## β-ZnMoO4, Br on the O site (Br_O) (2-fold site), substituted fraction x = 1/16
DFT-PBEsol results
remark: doubtful: two programs disagree under PBEsol
maximum spin magnetic moment on a single atom: 0.430 Bohr magnetons

## CaThI6 (C2/m), sheet, 3 layers
HISS+SOC results
ionization potential: 7.25 eV

## LaY4Al5 (P4/mmm, #123), neutral vacancy on the Y sublattice (V_Y) (site 1 of 2), 40-atom cell, μi = μi(pure element)
r²SCAN+SOC results
remark: doubtful: it includes the strain energy of another functional's geometry
defect formation energy: 1.69 eV

## corundum-type V2O3 (R-3c), C substituting for O, 1 in 24
r²SCAN+D3(BJ) results
near-Fermi-level density of states (DOS, window half-width ≈ 0.4 eV): 0.458 states/eV per atom
spin polarization near EF: 97.57 %
net spin magnetic moment per cell: 30 Bohr magnetons
maximum spin magnetic moment on a single atom: 1.661 Bohr magnetons

## HfMo2O8 (P-3m1), sheet, 2 layers
DFT-HSE06 results
ionization potential: 10.01 eV

## Mg2ZnO3(100) (Cmc21, #36), 14.7 Å thick
DFT-PBEsol results
calculated smallest valence-to-conduction band gap at the same k-point: 2.457 eV

## Ta5Mo (P4/mmm, #123)
EAM (force field) results
remark: without LO-TO splitting
highest-frequency Γ mode without LO–TO splitting: 180 1/cm

## Pd2P (Fm-3m, #225), Cu on the Pd site (Cu_Pd), substituted fraction x = 1/16
DFT-r2SCAN results
cell parameter a: 5.677 Å
average bond length at the dopant site (4 nearest neighbors): 2.397 Å
per-atom volume change ΔV/V0: -0.750 %

## RuIrCo3(010) (Imm2, #44), 7.1 Å thick
DFT-r2SCAN results
calculated energy band gap: 0.00 eV

## Cs2Hg3Ge2S8(001) (P-1, #2), 8.5 Å thick
HSEsol results
ionization potential: 6.41 eV

## D03 Mg3Pr
MACE-MPA-0 (machine-learned potential) results
E_form: -0.12 eV/atom
measured: formation enthalpy = -46.7 kJ/mol

## Cs2Fe4SbP3 (Amm2, #38)
PET-OMat-S (machine-learned potential) results
mean atomic volume: 22.4 Å³/atom

## Sr4AuGa (P4/mmm)
PET-MAD-S 1.6 (machine-learned potential) results
mean atomic volume: 36.8 Å³/atom

## karrooite (MgTi2O5), Pt on the Mg site (Pt_Mg), substituted fraction x = 1/6
DFT-HSE06 results
calculated max. energy gap near EF: 2.795 eV
calculated ε(lowest unoccupied) − ε(highest occupied): 2.795 eV
measured: undoped MgTi2O5 (pseudobrookite, Cmcm): band gap = 3.4 eV

## KScTl2I6 (R3, #146), Te on the I site (Te_I) (site 1 of 2), substituted fraction x = 1/18
DFT-r2SCAN results
cell parameter a: 8.482 Å
unit-cell edge length c: 21.69 Å
average distance from the impurity site to its closest neighbour: 2.865 Å
per-atom volume change ΔV/V0: -0.611 %

## Sc4Ir2Rh(0001) (R-3m, #166), 14.6 Å thick
r²SCAN+D3(BJ)-ATM+SOC results
near-Fermi-level density of states (DOS, window half-width ≈ 0.2 eV): 0.547 states/eV per atom

## Mo2S2SeTe (C2/m, #12), freestanding sheet, 1 monolayer
r²SCAN+D3(BJ) results
E_form: -0.70 eV/atom

## Ba4NaAgLi2Te4F4 (I-42m, #121)
DFT-HSE06 results
mean atomic volume: 25.7 Å³/atom

## BaSrAl4O8 (P1)
DFT-PBEsol results
E_form: -3.11 eV/atom

## HfNb2C3 (P-3m1), (10-10) surface, 11.0 Å film
DFT-r2SCAN results
E_surf: 3.66 J/m²

## NbTeS (P2/m, #10)
LAK results
remark: doubtful: it includes the strain energy of another functional's geometry
energy of mixing ΔE_mix (reference states: NbTe2 and NbS2, both in space group P-3m1): -10.78 meV atom⁻¹

## HfZr4TiN6 (P4mm), C substituting for N (site 6 of 6), 1 in 24
DFT-PBEsol results
near-Fermi-level density of states (DOS, window half-width ≈ 0.4 eV): 0.345 states/eV per atom

## Hf3Ru2Ni (P4/mmm), (110) surface, 4.5 Å film
optPBE-vdW results
remark: doubtful: it includes the strain energy of another functional's geometry
E_surf: 1.91 J/m²

## Au4In4TeSe7 (Pm, #6)
DFT-HSE06 results
mass density: 6.569 g/cc
average nearest-neighbor distance: 2.489 Å
cell parameter a: 8.047 Å
b-axis length: 8.396 Å
unit-cell edge length c: 8.141 Å
interaxial angle β in the conventional cell: 117.6 °

## SiSn (Pmm2), C substituting for Sn (site 4 of 6), 8.33% C
vdW-DF3-opt2 results
calculated ε(lowest unoccupied) − ε(highest occupied): 0.000 eV

## Nb2Se (P4/nmm, #129)
HSE06+D3(BJ) results
calculated energy band gap: 0.00 eV

## La4PtSeS2 (P2/m, #10), neutral vacancy on the S sublattice (V_S) (site 1 of 2), 32-atom host supercell
DFT-r2SCAN results
average displacement of first-nearest-neighbor atoms away from the defect site: 0.004 Å
largest displacement of a host atom: 0.047 Å

## Ti2WAl (P4/mmm, #123), neutral antisite Al on the W sublattice (Al_W), 32-atom host supercell
DFT-HSE06 results
near-Fermi-level density of states (DOS, window half-width ≈ 0.4 eV): 0.420 states/eV per atom

## RbKCaH4 (I4mm), (100) surface, 6.6 Å film
DFT-HSE06 results
EA: 0.71 eV

## Nb2WMo4 (R3m, #160), Mn on the Mo site (Mn_Mo) (next to 4 Mo and 4 Nb), substituted fraction x = 1/16
BEEF-vdW results
remark: doubtful: it includes the strain energy of another functional's geometry
substitutional energy: 0.48 eV

## Cd4SnSe5 (C2/m)
r²SCAN+D3(BJ)-ATM results
near-Fermi-level density of states (DOS, window half-width ≈ 0.4 eV): 0.096 states/eV per atom

## PNO (P32, #145), Si on the P site (Si_P), substituted fraction x = 1/18
DFT-r2SCAN results
substitutional energy: -0.12 eV